First-principles data

| compound | symmetry | case | method | remark | result |
|---|---|---|---|---|---|
| ordered InP0.5As0.5 | Pmn21 | (110) slab, t_film = 8.2 Å | HSE | - | electron affinity 3.87 eV |
| InRuBa2O6 | Fm-3m | substitutional Cl impurity at the O site, 1 out of 18 | r2SCAN+D3(BJ) | not the ground state | computed widest gap near the Fermi level 0.339 eV; computed gap between filled and empty levels 0.082 eV |
| Al2Ga4N3P3 | P2 | substitutional Si impurity at the Al site (site 1 of 2), 1 out of 8 | r2SCAN-L | doubtful: it includes the strain energy of another functional's geometry | substitution energy 1.18 eV |
| Hf2Y4As5P | Cm | - | r²SCAN | - | density 6.918 g/cm³; mean distance to the nearest neighbour 2.776 Å; lattice constant a 20.79 Å; lattice constant b 3.973 Å; lattice constant c 6.887 Å; β of the conventional cell 109.3 ° |
| Bi2Zn2Ba | I4/mmm | - | HSE12s | - | density of states within about 0.4 eV of the Fermi level 0.207 states/eV per atom |
| ZnRu2W | Fm-3m | (110) slab, t_film = 4.3 Å | vdW-DF3-opt1 | doubtful: it includes the strain energy of another functional's geometry | surface energy 2.59 J/m² |
| Mg4LaCu | P-62m | Ag substituting for Mg (next to 2 Cu, 2 La and 8 Mg), 1 in 24 | HSE | - | density of states within about 0.4 eV of the Fermi level 0.520 states/eV per atom |
| InKTe2 | I4/mcm | (100) slab, t_film = 12.8 Å | HISS+SOC | - | computed band gap 2.19 eV |
| Cd2Zn3S3Se2 | Immm | - | MS-B86bl | - | density of states within about 0.4 eV of the Fermi level 0.189 states/eV per atom |
| YIr2O6 | P-31m | (11-20) surface, 10.4 Å film | GGA-PBEsol | not the ground state; doubtful | work function 5.49 eV |
| Ni2Zr2GeSb | I-42d | (110) slab, t_film = 6.3 Å | HSE | - | work function 4.03 eV |
| Zn5MgSe4Te2 | P31m | (10-10) slab, t_film = 18.5 Å | TM | - | ionization energy 5.56 eV |
| Au2SbTe | R-3m | (11-20) slab, t_film = 8.1 Å | r2SCAN+SOC | - | computed band gap 0.00 eV |
| NbMo | P4/nmm | (100) surface, 9.0 Å film | r²SCAN | - | work function 4.42 eV |
| Ti3CN2 | P4/nmm | (100) slab, t_film = 9.0 Å | BEEF-vdW | - | work function 3.60 eV |
| Zn6AgPt5 | Cmmm | (010) slab, t_film = 12.0 Å | vdW-DF2 | doubtful: it includes the strain energy of another functional's geometry | surface energy 0.70 J/m² |
| InPt2Gd | - | thin film exposing the (10-10) face, thickness of about 8 Å, with substitution of the outermost Gd by Y | HSE | - | spin polarisation near the Fermi level 3.54 %; largest spin moment on one atom 7.029 μB |
| AuLiH2 | R-3m | (11-20) slab, t_film = 11.0 Å | GGA-PBEsol | - | electron affinity 3.97 eV |
| Sn2HfS2Se4 | C2/m | free-standing 2D crystal, 1 layer thick | HSE06+D3 | - | ionization energy 6.45 eV |
| Sn3PtS5Te3 | Cm | Bi substituting for Sn (site 1 of 3), 1 in 6 | rVV10 | - | density of states within about 0.4 eV of the Fermi level 0.320 states/eV per atom |
| Li2SeI6 | R-3 | - | MACE-MPA-0+D3(BJ) (machine-learned potential) | without LO-TO splitting | highest zone-center phonon 241 cm⁻¹ |
| PdRbCsH4 | I-4m2 | - | r²SCAN | - | elastic Debye temperature 147.9 K |
| ordered NiTe0.5Se1.5 | R-3m | - | SevenNet-l3i5 (machine-learned potential) | doubtful: it includes the strain energy of another functional's geometry | formation energy -0.23 eV per atom |
| ZnPd2Pt5 | I4/mmm | substitutional Ir impurity at the Pt site (next to 8 Pt and 4 Zn), 1 out of 25 | BLYP | doubtful: it includes the strain energy of another functional's geometry | substitution energy 0.35 eV |